DFT results

Formula & Symmetry & Case & Theory & Result \\
\hline
monoclinic RbTlIn$_{6}$Ga$_{4}$O$_{16}$ & P2/m, #10 & - & r2SCAN & crystal density 7.11 g cm⁻³; energy relative to the most stable decomposition products 54 meV per atom; cohesive energy 4.47 eV/atom \\
triclinic Ag$_{16}$Al$_{15}$ReTe$_{8}$S$_{24}$ & P1, #1 & no spin & r2SCANh & crystal density 4.57 g cm⁻³ \\
tetragonal Sr$_{2}$NiNbO$_{6}$ & I4/m, #87 & - & r2SCAN & crystal density 5.86 g cm⁻³; energy relative to the most stable decomposition products 5 meV per atom; cohesive energy 5.86 eV/atom; DOS at E$_{F}$ 0.10 per eV per atom \\
tetragonal Ca$_{8}$Pa$_{7}$TeF$_{48}$ & I4mm, #107 & - & r2SCAN & crystal density 3.53 g cm⁻³; energy relative to the most stable decomposition products 119 meV per atom; cohesive energy 5.61 eV/atom \\
rhombohedral LiLa$_{2}$NiO$_{6}$ & R$\bar{3}$, #148 & - & r2SCAN & crystal density 6.58 g cm⁻³; cohesive energy 5.61 eV/atom; DOS at E$_{F}$ 0.587 per eV per atom \\
triclinic Ca$_{2}$Bi$_{10}$O$_{17}$ & P1, #1 & - & r2SCAN+rVV10 & crystal density 8.38 g cm⁻³; energy relative to the most stable decomposition products 38 meV per atom; cohesive energy 4.29 eV/atom \\
cubic Ba$_{2}$NiNbO$_{6}$ & Fm$\bar{3}$m, #225 & - & r2SCAN+U & crystal density 6.63 g cm⁻³; energy relative to the most stable decomposition products 66 meV per atom; DOS at E$_{F}$ 0.15 per eV per atom \\
hexagonal Pt$_{3}$Sn & P6$_{3}$/mmc, #194 & - & r2SCAN & crystal density 17.90 g cm⁻³; energy relative to the most stable decomposition products 51 meV per atom; cohesive energy 5.42 eV/atom; DOS at E$_{F}$ 0.53 per eV per atom \\